Pt2Ga (#51), r2SCAN-optimized geometry with lattice parameters b < c < a by GGA-PBEsol -> mean Fermi velocity vF 3.80 ×10⁵ m/s
ZrCuGa (#194), structure optimized with r2SCAN by r²SCAN (remark: the lattice has imaginary phonons at 295 K in one or more functionals) -> mean Fermi velocity vF 4.45 ×10⁵ m/s
Sc4Rh7Ge6 (#229), structure optimized with r2SCAN by HSE -> mean Fermi velocity vF 4.26 ×10⁵ m/s
SrTl2 (#194), structure optimized with r2SCAN by r²SCAN -> mean Fermi velocity vF 6.58 ×10⁵ m/s
Li3Pb (#225), structure optimized with r2SCAN by GGA-PBEsol -> mean Fermi velocity vF 8.56 ×10⁵ m/s
Sc3Ni4Ge4 (#71), r2SCAN-relaxed structure, a < b < c by GGA-PBEsol -> mean Fermi velocity vF 3.08 ×10⁵ m/s
half-Heusler MgAgSb, structure optimized with r2SCAN by GGA-PBEsol (remark: without dispersion, so weakly bound layers or chains may lie too far apart) -> mean Fermi velocity vF 7.37 ×10⁵ m/s
Zr2Ni2In (#127), structure optimized with r2SCAN by GGA-PBEsol -> mean Fermi velocity vF 3.72 ×10⁵ m/s
LaZn2 (#74), at the r2SCAN equilibrium geometry, lattice constants ordered a < c < b by LAK -> mean Fermi velocity vF 4.01 ×10⁵ m/s
YCoGe2 (#63), r²SCAN meta-GGA geometry, axes labelled b, a, c from longest to shortest by r²SCAN -> mean Fermi velocity vF 5.97 ×10⁵ m/s
La3Ge3Cl2 (C2/m), r2SCAN structure, axes b < c < a by r²SCAN (remark: without dispersion, so weakly bound layers or chains may lie too far apart) -> mean Fermi velocity vF 3.63 ×10⁵ m/s
LiAuSn (#194), structure optimized with r2SCAN by GGA-PBEsol -> mean Fermi velocity vF 10.9 ×10⁵ m/s
TiBe12 (#139), structure optimized with r2SCAN by r²SCAN -> mean Fermi velocity vF 6.73 ×10⁵ m/s
LuRh3B2 (P6/mmm), r2SCAN structure by GGA-PBEsol -> mean Fermi velocity vF 6.02 ×10⁵ m/s
LaAl (#63), structure relaxed with r2SCAN, axes chosen so that a > b > c by r²SCAN -> mean Fermi velocity vF 4.61 ×10⁵ m/s
TaRu (#123), structure optimized with r2SCAN by LAK (remark: the lattice has imaginary phonons at 295 K in one or more functionals) -> mean Fermi velocity vF 6.00 ×10⁵ m/s
Hf2In5 (#127), structure optimized with r2SCAN by r2SCAN + SOC -> mean Fermi velocity vF 4.93 ×10⁵ m/s
MoSi2-type Hf2Cu (I4/mmm), r2SCAN structure by GGA-PBEsol -> mean Fermi velocity vF 4.67 ×10⁵ m/s
Lu7Te (Cmcm), r2SCAN structure, axes a < b < c by LAK (remark: a lower, magnetic state may exist) -> mean Fermi velocity vF 2.49 ×10⁵ m/s
NiBi2 (#12), r2SCAN-optimized geometry with lattice parameters b < c < a by GGA-PBEsol -> mean Fermi velocity vF 5.95 ×10⁵ m/s
SrPd2Si2 (#139), structure optimized with r2SCAN by HSE -> mean Fermi velocity vF 7.57 ×10⁵ m/s
BaRh2Si2 (#14), r2SCAN-optimized geometry with lattice parameters b < c < a by r²SCAN -> mean Fermi velocity vF 3.75 ×10⁵ m/s
ScAuAl (#190), structure optimized with r2SCAN by r²SCAN -> mean Fermi velocity vF 4.39 ×10⁵ m/s
LuPd2Si (#62), structure relaxed with r2SCAN, axes chosen so that a > b > c by HSE -> mean Fermi velocity vF 5.02 ×10⁵ m/s